Computed values

At the r²SCAN level, Ga7Sc in Fm-3m shows an elastic tensor component C11 of 99.6 GPa, an elastic tensor component C12 of 54.3 GPa and an elastic tensor component C44 of 8.0 GPa.

At the r²SCAN level, Zn3Pt2Mg2 in C2/m (remark: metallic, and in good metals electrons carry most of the heat) shows a bulk modulus divided by modulus of rigidity of 3.12, a longitudinal elastic wave velocity (v_l) of 3.83 km/s, a speed of sound (transverse waves) of 1.81 km/s, a mean sound velocity v_m of 2.04 km/s, a T_Debye of 239 K and a minimum lattice thermal conductivity κ_min of 0.64 W m⁻¹ K⁻¹.

At the r²SCAN level, Ir2Ni2W3 in Cmmm shows a mean W Bader volume of 13.5 Å³, a mean Ni Bader volume of 11.1 Å³ and a mean Ir Bader volume of 16.6 Å³.

At the r²SCAN level, Pd2Ag3 in P4/mmm shows an imaginary part of the dielectric constant due to interband transitions at 3 eV of 8.4 and an imaginary part of the dielectric constant due to interband transitions at 5 eV of 4.0.

At the r²SCAN+rVV10 level, ErCsGeSe3 in P2_1/m shows a V/N of 32 Å3/atom.

At the r²SCAN+rVV10 shifted to the HSE06 gap level, Ca2ICl3 in C2/m shows a refractive index n at 589 nm for polarisation normal to (100) of 1.75, a refractive index at 589 nm for light polarized along c of 1.78 and a n_b(589 nm) of 1.79.

At the r²SCAN level, PdPt2Cu5 in I4/mmm shows an imaginary part of the dielectric constant due to interband transitions at 0.5 eV of 37, an imaginary part of the dielectric constant due to interband transitions at 0.75 eV of 41, an imaginary part of the dielectric constant due to interband transitions at 1 eV of 38, an imaginary part of the dielectric constant due to interband transitions at 1.25 eV of 33, an imaginary part of the dielectric constant due to interband transitions at 1.5 eV of 28 and an imaginary part of the dielectric constant due to interband transitions at 2 eV of 18.

According to r²SCAN+rVV10, Rb3TlNp2Se6 in C2/m has a Rb 4p electron count per atom (filled states) of 6.0, a rubidium 4p band centre (filled states only, valence band top at zero) of -11.10 eV, a Tl 6s electron count per atom (filled states) of 1.9, a thallium 6s band centre (filled states only, valence band top at zero) of -4.09 eV, a Tl 6p electron count per atom (filled states) of 1.1 and a Np 6d electron count per atom (filled states) of 2.3.

At the r²SCAN level, Mn in I4/mmm shows an imaginary part of the dielectric constant due to interband transitions at 3 eV of 6.6 and an imaginary part of the dielectric constant due to interband transitions at 5 eV of 10.

At the r²SCAN level, CdPd2Sm2 in P4/mbm shows a samarium 5d density of states at the Fermi energy per eV per samarium atom of 1.05, a palladium 4d density of states at the Fermi energy per eV per palladium atom of 0.12 and a cadmium 4d density of states at the Fermi energy per eV per cadmium atom of 0.008.

At the r²SCAN level, Ag2Au3 in C2/m shows an average Bader charge of Ag of 0.22 e and an average Bader charge of Au of -0.14 e.

According to r²SCAN+rVV10, CuKSe3 in C2/c has a distance between the nearest copper and selenium atoms of 2.44 angstrom, a distance between nearest selenium atoms of 2.52 angstrom and a distance between the nearest potassium and selenium atoms of 3.26 angstrom.